DFT results

Task: estimate the GGA-PBE result for rhombohedral zirconium vanadium carbide (ZrVC2) [R-3m, No. 166] (-1.2% uniaxial deformation along [11-20]).
Answer: D(E) averaged from about 0.2 eV below to about 0.2 eV above EF 0.452 states/eV per atom, mean carrier speed at the Fermi energy 3.950 10⁵ m/s, strain energy 2.107 meV per atom and tension-positive uniaxial stress -5.101 GPa

Q: What does GGA-PBE give for hexagonal titanium cobalt silicide (Ti3Co2Si3) [P63/mcm, No. 193]?
A: The cell length a is 7.060 Å and the unit cell dimension c is 4.901 Å.

Task: estimate the PET-MAD-S 1.6 (machine-learned potential) result for rhombohedral Cu4SrCTe [R3m, No. 160].
Answer: formation energy 0.11 eV atom⁻¹

Q: What does GGA-PBEsol give for monoclinic SnGeSi2O8 [C2, No. 5]?
A: The S-wave velocity of the polycrystalline material is 2.522 km s⁻¹ and the elastic Debye temperature θD is 327.1 K.

Q: What does SevenNet-l3i5 (machine-learned potential) give for tetragonal Ni-Os compound Ni3Os [I4/mmm, No. 139]?
A: The mean atomic volume is 11.7 Å3/atom.

Q: What does r²SCAN give for tetragonal tin cadmium sulfide (SnCdS2) [P4/mmm, No. 123] (+1% uniaxial deformation along [100])?
A: The mean atomic volume is 22.3 Å3/atom.

Task: estimate the GGA-PBEsol result for orthorhombic cobalt nickel silicide (Co2Ni3Si10) [Immm, No. 71].
Answer: computed energy gap 0.00 eV

Task: estimate the rigid-ion Morse (force field) result for cubic magnesium zinc oxide (Mg3ZnO4) [Pm-3m, No. 221].
Answer: mean atomic volume 9.4 Å3/atom

Q: What does PBE+D3(BJ) give for hexagonal NbLiNCl [P-6m2, No. 187] ((0001)-plane biaxial strain: +2.4%)?
A: The D(E) averaged from about 0.2 eV below to about 0.2 eV above EF is 0.558 states/eV per atom, the strain energy is 15.35 meV per atom and the ⟨σ∥⟩ (tension positive) is 7.713 GPa.

Task: estimate the GGA-PBE result for MnFePdNi5 [Amm2] (-3.6% uniaxial strain along [010]).
Answer: D(E) averaged from about 0.2 eV below to about 0.2 eV above EF 0.718 states/eV per atom, spin polarization P close to the Fermi level -45.19 %, maximum spin magnetic moment on a single atom 3.434 μB, strain energy 6.916 meV per atom and tension-positive uniaxial stress -4.903 GPa

Task: estimate the HSE result for trigonal ScGe2SbSe5 [P3m1, No. 156] (-1.5% uniaxial deformation along [1-100]).
Answer: computed min. direct gap 0.978 eV

Task: estimate the LDA result for orthorhombic Al3As2Sb [Imm2, No. 44] (uniaxial strain ∥ [100]: +2.4%, transverse dimensions constant) (remark: without LO-TO splitting).
Answer: maximum zone-center phonon frequency (no LO-TO splitting) 351 cm-1

Q: What does GGA-PBEsol give for tetragonal barium titanium molybdenum oxide (Ba2TiMoO6) [P4/mmm, No. 123]?
A: The cell length a is 3.990 Å, the unit cell dimension c is 8.055 Å, the density is 6.663 g/cm^3, the mean nearest-neighbour distance is 2.156 Å, the shortest Ti nearest-neighbour distance is 1.995 Å and the maximum distance from Ti to its first-shell neighbors is 2.000 Å.

Experimentally, unstrained Si (phase not stated) has a hole mass of 0.16 m_e (lowest hole mass).
Task: estimate the GGA-PBEsol result for Si [C2/m] (+2.4% uniaxial strain along [100]) (remark: doubtful: the gap is so narrow that the bands may be inverted).
Answer: hole effective mass mh* harmonically averaged over directions 0.238 m_e

Task: estimate the LDA result for trigonal magnesium zinc oxide (MgZnO2) [P3m1, No. 156] ((11-20)-plane biaxial strain: +2%).
Answer: strain energy 4.644 meV per atom and ⟨σ∥⟩ (tension positive) 3.357 GPa

Q: What does r²SCAN give for a 2D sheet of TiZrSe3Te (remark: doubtful)?
A: The workfunction is 5.11 eV.

Task: estimate the CHGNet 0.3.0 (machine-learned potential) result for Ca2TiMoO6 [P4/mmm].
Answer: lowest optical-branch frequency at the BZ center (negative for an imaginary mode) -183.0 cm-1

Task: estimate the r²SCAN result for trigonal PbGe2SeTe2 [P3m1, No. 156].
Answer: computed energy gap 0.82 eV

Q: What does r²SCAN give for cubic caesium hexafluoronickelate(IV) [Fm-3m, No. 225]?
A: The computed energy gap is 2.32 eV.

Task: estimate the GGA-PBE result for monoclinic Ti-W-Al compound Ti3W9Al4 [C2, No. 5] ((001)-plane biaxial strain: +0.8%).
Answer: cell length a 7.140 Å, b-axis lattice constant 7.161 Å, unit cell dimension c 9.946 Å, density 12.45 g/cm^3, mean nearest-neighbour distance 2.569 Å and shortest Ti nearest-neighbour distance 2.452 Å

Task: estimate the GGA-PBE result for tetragonal strontium hafnium tin oxide (Sr3Hf2SnO9) [P4/mmm, No. 123].
Answer: formation energy -2.98 eV atom⁻¹

Q: What does r2SCAN+rVV10 give for CdMn3S4 [P-3m1] (at 1.5 GPa)?
A: The maximum spin magnetic moment on a single atom is 4.323 μB.

Q: What does GGA-PBE give for cubic lanthanum palladium selenide (LaPd3Se4) [Pm-3n, No. 223] ((110)-plane biaxial strain: -0.75%)?
A: The strain energy is 0.900 meV per atom and the ⟨σ∥⟩ (tension positive) is -0.797 GPa.

Task: estimate the rSCAN result for orthorhombic Nb2AsP [Imm2, No. 44] (remark: doubtful: it includes the strain energy of another functional's geometry).
Answer: formation energy -0.96 eV atom⁻¹